First-principles data

1. the first transition state in the aqueous cleavage of the Si-C bond of Si(CH2SiH3)F2-CH2SiH3 (a cluster model of SiC or SiCO) by F⁻, 3 further explicit waters, etchant at 1 mol/L, associative path; at this point: Si-F forms: ωB97M-V/SMD//B3LYP-D4 Si-C Wiberg bond order (bond to the leaving group) 0.81, intrinsic atomic orbital charge on the central Si 1.80 e, intrinsic atomic orbital charge on the leaving C -1.12 e, Si-F Wiberg bond order (forming bond) 0.12
2. the intermediate in the aqueous cleavage of the Si-C bond of Si(OH)3-CH2SiH3 (a cluster model of SiC or SiCO) by HF, no further explicit waters, etchant at 1 mol/L, associative path; at this point: adduct: ωB97M-V/SMD//B3LYP-D4 Si-C Wiberg bond order (bond to the leaving group) 0.76, intrinsic atomic orbital charge on the central Si 1.85 e, intrinsic atomic orbital charge on the leaving C -1.13 e, Si-F Wiberg bond order (new bond) 0.48
3. first transition state in the aqueous cleavage of the Si-C bond of Si(OH)3-CH2SiH3 (a cluster model of SiC or SiCO) by HF, 4 further explicit waters, etchant at 1 mol/L, dissociative path; at this point: Si-C breaks and 2 H transfers: ωB97M-V/SMD//B3LYP-D4 Si-C Wiberg bond order (bond to the leaving group) 0.50, intrinsic atomic orbital charge on the central Si 1.92 e, intrinsic atomic orbital charge on the leaving C -1.12 e
4. first transition state in the aqueous oxidation of the Si-C bond of Si(OH)3-CH3 (a cluster model of a low-k organosilicate) by HO2⁻, 3 further explicit waters, etchant at 1 mol/L, multistep oxidation; at this point: Si-O forms: ωB97M-V/SMD//B3LYP-D4 Si-C Wiberg bond order (bond to the leaving group) 0.77, intrinsic atomic orbital charge on the central Si 1.79 e, intrinsic atomic orbital charge on the leaving C -0.93 e, Si-O Wiberg bond order (forming bond) 0.21